Mg3Hg2ZnTe6 in P3m1 | PBE0 | calculated widest DOS gap near the Fermi level E_F: 1.683 eV | calculated ε(lowest unoccupied) − ε(highest occupied): 1.683 eV
PtPd5 in C2/m, (010) surface, 8.2 Å film | HSE | vacuum work function: 4.76 eV
Sr2Ag in Pnma | PET-OMAD-S (machine-learned potential) (remark: without LO-TO splitting) | highest optical phonon frequency at Γ: 115 cm-1
PdPtSi2S6 in Cm | rev-vdW-DF2 | volume per atom: 20.7 Å^3/atom
In2SeS in P63mc, sheet, 2 ML | r2SCAN+D3(BJ)-ATM+SOC | cleaving energy: 0.22 J/m^2
NbTaMo2As6 in Cm | HSE | DOS within ~0.4 eV of E_F: 0.338 states/eV per atom
tantalum monoarsenide in P63/mmc | r²SCAN | DOS within ~0.2 eV of E_F: 0.315 states/eV per atom | mean magnitude of the group velocity on the Fermi surface: 4.025 10⁵ m/s
CdSb2 in I4122, Te_Sb center, 1 of 16 replaced | r²SCAN | substitutional energy: 0.14 eV